[DFT-LDA] orthorhombic Ta2NbWS8 in Pmm2, no. 25, neutral tungsten-on-tantalum antisite defect (site 1 of 2), 24-atom cell, from the pure elements (remark: doubtful: it includes the strain energy of another functional's geometry): formation energy = 0.8 eV
[DFT-LDA] MnCu2Al Heusler alloy in Fm-3m, (110) surface, 6.2 Å film: net magnetic moment = 0.9 μB/atom
[rVV10] Hf2ZrSnSe8 in P2/m, Cl substituting for Se (site 2 of 4), 1 in 16: substitution energy = -1.6 eV
[r2SCAN meta-GGA] cubic ScTaCr4 in F-43m, no. 216 (remark: doubtful: the reference from which the result counts may be unsound): formation energy = 0.2 eV/atom